First-principles data

With DFT (PBEsol), we obtain for the (010) surface plane of Al2 Fe3 (No. 43) (6.1 Å thick) (remark: doubtful: the cells may differ in a second way, such as a distortion that only some of them made, so their differences needn't come from the stated change) a net moment of 1.20 μB per atom.
Calculations on a Ta-for-vanadium substitution in Fe2 Nb1 V1 (No. 123) (1 of 8 replaced) with r2SCAN meta-GGA (remark: doubtful) yield a substitution energy of 0.19 eV.
Calculations on the (100) surface plane of Ag2 Al2 S1 Se3 (No. 5) (16.3 Å thick) with DFT (PBEsol) yield a surface energy of 0.75 J/m².
Calculations on a Si-for-In substitution in Ga2 In1 La4 (No. 166) (1 of 4 replaced) with r2SCAN+SOC yield a density of states within about 0.4 eV of the Fermi level of 0.880 states/eV per atom.
Calculations on Al5 Co1 Ni2 Ru2 (No. 123) with HSE06 hybrid DFT (remark: doubtful: it includes the strain energy of another functional's geometry) yield an energy of formation of -0.76 eV per atom.
Calculations on As4 Hf1 Ni4 Ti1 Zr1 (No. 6) with BEEF-vdW (remark: doubtful: the average over energy may be far from the value at the Fermi level itself, and can even change the other way) yield a density of states within about 0.4 eV of the Fermi level of 0.418 states/eV per atom.
Calculations on Au1 Si1 Y1 (No. 189) with PET-OMat-S (machine-learned potential) yield a lowest optical phonon at the zone centre (negative if imaginary) of 46.95 cm⁻¹.
Calculations on neutral antisite Ge on the Sn sublattice in Ge3 Si3 Sn2 (No. 38) (32-atom supercell, referenced to the pure elements) with HSE06 hybrid DFT (remark: doubtful: it includes the strain energy of another functional's geometry) yield a defect formation energy of -0.22 eV.
Calculations on B4 V1 W1 (No. 47) with r2SCAN meta-GGA yield a density of 9.296 g/cm³, a mean distance to the nearest neighbour of 1.930 Å, a mean distance from V to its 12 nearest neighbours of 2.334 Å and a mean distance from W to its 12 nearest neighbours of 2.357 Å.
Calculations on a neutral F interstitial in CaBi2RuO6 (R3) (30-atom cell) with r2SCAN meta-GGA yield a density of states within about 0.4 eV of the Fermi level of 0.141 states/eV per atom, a spin polarisation near the Fermi level of -93.04 %, a net spin moment of the cell of 7 μB and a largest spin moment on one atom of 1.588 μB.
Calculations on La2Ag3CuSn4 (P-4m2) with HISS yield a density of states within about 0.4 eV of the Fermi level of 0.292 states/eV per atom.
Calculations on a Fe-for-Si substitution in barium disilicide (BaSi2) (No. 191) (1 of 24 replaced) with r2SCAN meta-GGA yield a substitution energy of -0.11 eV.